amorphous InGaZnO4 with a low mass density of 4.75 g cm⁻³, O atom (bonded to 2 Ga and 2 Zn; 3.44 Å from the defect) at an O vacancy (charge +2; the missing O was bonded to 2 In and 2 Zn; nearest metals Zn at 1.9 Å, Zn at 2.3 Å, In at 2.3 Å, In at 3.0 Å and Zn at 3.3 Å) / r²SCAN (remark: such values missed their lab check; a learned potential made the glass; the structure isn't a minimum in HSE06; includes a lasting rearrangement of the glass) / NQCC C_Q for ¹⁷O 3.16 MHz / quadrupolar asymmetry 0.89
one Sn atom on free-standing monolayer 1H-TaS2 with one S vacancy in the upper face, where it lands from below / rev-vdW-DF2 (remark: the same calculation in r2SCAN+rVV10 missed its lab check) / z coordinate relative to the sheet's mid-plane -3.21 Å
ZrO2 in the tetragonal P42/nmc structure with Sc replacing 6.25% of the cations, charge-balanced by vacancies on 1.56% of the O sites, lattice-matched to the polar phase's (001) plane under +1% biaxial strain, own minimum-energy orientation, cation disorder from a single Zr30Sc2O63 SQS / GGA-PBEsol (remark: the same calculation in r2SCAN+rVV10 missed its lab check; functionals disagree widely) / mean static dielectric constant at fixed strain 101.8 / out-of-plane static permittivity at fixed strain, fourfold axis in plane 116.9 / lowest principal static κ at fixed strain 20.0 / middle eigenvalue of the static dielectric tensor at fixed strain 92.7 / largest principal static dielectric constant at fixed strain 192.6
α-AlF3(01-12) with one added AlF3 unit, reaction Al* + F* + HCl(g) → AlCl* + HF(g) at the added Al atom (originally bonded to 5 F), 1.92 nm² cell / ωB97M-V//r²SCAN+rVV10 (remark: not checked against measurements) / reaction energy for uptake of the ligand 0.29 eV
P at the coincidence interface of Ru(0001) with β-Si3N4(0001), 1 solute per 1.58 nm², 25:3 surface unit cell match, twist angle 30°, Si3N4 strain 2.6% and 2.6% / r²SCAN (remark: this method missed its lab check; an idealized interface, with no sites tried inside the Si3N4; includes a transfer of charge that parted faces wouldn't have) / change in ideal work of separation per segregant atom, Rice-Wang thermodynamic model, segregant on the Si3N4 fracture surface (negative if embrittling) 1.37 eV / ΔW_sep (solute on the Si3N4 fracture surface) 0.14 J m-2
stepped Ir(211) with one Ir atom at a depth of 0.7 Å replaced by Sn / RPBE on rescaled rev-vdW-DF2 geometries (remark: the same calculation in rev-vdW-DF2 missed its lab check on pure metals) / energy change on replacing one iridium atom with tin (source: solid α-tin, sink: solid iridium) -1.23 eV / segregation energy relative to the equivalent site 4.6 Å below the surface (negative if this site is favored) -2.12 eV
reaction TiCl(NH2)2(g) + e⁻ → TiCl(NH2)⁻(g) + NH2(g) / CCSD(T)//ωB97X-D3(BJ) (remark: not checked against measurements; spin-contaminated) / Eth (thermochemical, 0 K) 3.26 eV
Sr-W co-doped m-ZrO2 (P21/c), 3.12 cat% Sr and 3.12 cat% W, unstressed, disorder represented by a single Zr30SrWO64 quasirandom cell / r²SCAN (remark: not checked against measurements) / orientationally averaged ε∞ 4.89
clean TiSi2(001) with the C54 structure, pyridine adsorbed, 1.57 nm² of surface per supercell / transition-state theory on rev-vdW-DF2//r²SCAN+rVV10 (remark: not checked against measurements; the slab has a lower form) / activation energy for molecular desorption from the Arrhenius equation at 250 °C 1.42 eV / log10(k_des/s⁻¹) for molecular desorption at 150 °C 1.0 / log10(k_des/s⁻¹) for molecular desorption at 250 °C 4.3 / log10(k_des/s⁻¹) for molecular desorption at 350 °C 6.4 / log10(k_des/s⁻¹) for molecular desorption at 450 °C 8.0
TiB2 (space group P6/mmm), dissolved Mo, rich limits set by the pure elements or spontaneous vacancies, ignoring other compounds / PBEsol on r²SCAN geometries (remark: the same calculation in r2SCAN missed its lab check; may not be converged with the cell's size; this route is in doubt) / Ti-rich equilibrium activation enthalpy of diffusion via V_Ti, with its most stable site as the zero of energy 12.61 eV / Q (V_Ti mechanism, equilibrium, B-rich, from the most stable site) 9.22 eV
gas-phase reaction Al(CH3CH(CH2)CH3)2(EtCp) → AlH(CH3CH(CH2)CH3)(EtCp) + CH3C(CH2)CH3 / PBE0-D3(BJ) / imaginary-mode wavenumber at the first-order saddle point, sign dropped 585 cm-1 / stretched C-H bond length in the TS geometry (bond breaking) 1.756 Å / stretched Al-C bond length in the TS geometry (bond breaking) 2.129 Å / TS Al···H distance (bond formation) 1.67 Å
non-crystalline In–Ga–Zn oxide with [In]:[Ga]:[Zn] = 4:2:3, O atom (neighbours Ga at 1.82 Å (which has 4 O), Zn at 2.04 Å (3 O), In at 2.10 Å (5 O); 2.38 Å from the defect) at an O vacancy (charge +2; the missing O was bonded to 2 In, 1 Ga and 1 Zn; nearest metals Zn at 1.8 Å, Ga at 2.5 Å, In at 2.6 Å, In at 2.7 Å and Zn at 3.5 Å) / r²SCAN with a full core hole (remark: such values missed their lab check; a learned potential made the glass; the structure isn't a minimum in HSE06) / O K-edge XANES onset shift (same atom, with defect minus without) 0.83 eV / shift in the center of gravity of the O K-edge absorption relative to the same atom without the defect 0.07 eV
gas-phase reaction SbMe2(OH) → SbMe2 + OH / r²SCAN-D4//PBE0-D3(BJ) (remark: not checked against measurements) / ΔH_diss(298 K) of the bond 338.4 kJ mol⁻¹
Ni in place of one Co atom in the top plane of the ferromagnetic Co(0001) surface / r²SCAN+rVV10 on rescaled rev-vdW-DF2 geometries (remark: the same calculation in rev-vdW-DF2 missed its lab check on pure metals) / substitution energy (Ni taken from ferromagnetic solid Ni, Co returned to ferromagnetic solid Co) -0.11 eV / segregation energy relative to the equivalent site 4.0 Å below the surface (negative if this site is favored) -0.08 eV
bilayer of α-In2Se3 (fourfold side down) on α-In2Se3 (fourfold side up) midway between AcBbA BcCaB and AcBbA CaAbC stacking, P = 2 GPa along the layer normal, ABC notation starting at the bottom, uppercase for anion sites / rev-vdW-DF2 (remark: not checked against measurements; a layer's own planes slip at some shifts, so it may keep its form only by symmetry; sensitive to the choice of valence shells) / energy (enthalpy) relative to AcBbA BcCaB stacking 44.25 meV per unit cell / interlayer gap Δz between the interfacial atomic planes 2.861 Å
gas-phase reaction Sb(NCO)3 → Sb(NCO)2 + NCO / a collision-limit estimate on r²SCAN-D4//PBE0-D3(BJ) (remark: not checked against measurements) / log10 k∞ (s⁻¹), upper bound, 200 °C -17.0 / log10 k∞ (s⁻¹), upper bound, 300 °C -10.8 / log10 k∞ (s⁻¹), upper bound, 400 °C -6.5